Computed values

ZnO (zinc oxide) in #216, (111) plane strained biaxially by -2% by PBE -> lowest q = 0 optical phonon frequency ν_opt (minus sign if imaginary) 376.4 cm⁻¹